Within r²SCAN, RuPt7 in Fm-3m is found to have a shear modulus of 70 GPa and a Young's modulus (Y) of 193 GPa.
Within r²SCAN, TiVGaN in P6_3mc is found to have a shear modulus of 124 GPa and a Young's modulus (Y) of 298 GPa.
Within r²SCAN, La2AgIn8 in P4/mmm is found to have a shear modulus of 27 GPa and a Young's modulus (Y) of 70 GPa.
x-dicalcium silicate in P2_1/c was studied in r²SCAN, where its shear modulus equals 26 GPa and its Young's modulus (Y) equals 70 GPa. As measured, Ca2SiO4 (phase not stated) has a Young's modulus of 140 GPa.
Within r²SCAN, Er2Rh12Ge7 in P-6 is found to have a shear modulus of 72 GPa and a Young's modulus (Y) of 191 GPa.
Within r2SCAN+rVV10, Mg2Au3 in I4/mmm is found to have a shear modulus of 31 GPa and a Young's modulus (Y) of 85 GPa.
Within r²SCAN, Sc6Mg2O in P-3m1 is found to have a shear modulus of 41 GPa and a Young's modulus (Y) of 102 GPa.
Ta4Nb2W3 in P-3m1 was studied in r²SCAN, where its shear modulus equals 64 GPa and its Young's modulus (Y) equals 175 GPa.
TaTeS in P2_1/m was studied in r2SCAN+D4, where its shear modulus equals 19 GPa and its Young's modulus (Y) equals 48 GPa.
CaCe2P3 in P-3m1 was studied in r²SCAN, where its shear modulus equals 44 GPa and its Young's modulus (Y) equals 110 GPa.
TcFe5Al4 in P4/mmm was studied in r²SCAN, where its shear modulus equals 72 GPa and its Young's modulus (Y) equals 181 GPa.
Na2NiSiO4 in Pc was studied in r2SCAN+U, where its shear modulus equals 17 GPa and its Young's modulus (Y) equals 47 GPa.
CsBaI3 in Pnma was studied in r2SCAN+rVV10, where its shear modulus equals 6 GPa and its Young's modulus (Y) equals 16 GPa.
Within r2SCAN+rVV10, TlLa4Te3 in I4/mmm is found to have a shear modulus of 29 GPa and a Young's modulus (Y) of 74 GPa.
ZnAl2S4 in I-4 was studied in r2SCAN+rVV10, where its shear modulus equals 32 GPa and its Young's modulus (Y) equals 81 GPa.
Ti3SnO in Pm-3m was studied in r²SCAN, where its shear modulus equals 76 GPa and its Young's modulus (Y) equals 191 GPa.